DFT results

BaZnGa2Al (I-4m2)
functional: PET-MAD-S 1.6 (machine-learned potential)
minimum optical phonon frequency ω_min at the Γ point (imaginary modes negative): 63.55 cm-1